DFT results

* Ge(100)-(2×1), with one OH and one H on each dimer, and every OH on the same side of the row, surface Ge atom (bonded to H and 2 Ge, and to N of the adsorbate; 1.7 Å below the adsorbate-free surface's top heavy atom) beside reacted NF3 (split into F2N (on Ge) and F (on Ge)), coverage 0.78 per nm²: r2SCAN ΔSCF on r2SCAN+rVV10 geometries (remark: a 3p hole stands in for the 3d one; other products may be lower) Ge 3d5/2 BE (vs. E$_{vac}$ of the adsorbate-free surface, one-point calibration to experiment) 34.64 eV, XPS chemical shift of Ge 3d5/2 from the substrate component 0.80 eV, initial-state contribution to the Ge 3d5/2 core-level shift relative to the substrate peak 0.37 eV, relaxation contribution to the Ge 3d5/2 chemical shift with respect to the substrate peak 0.43 eV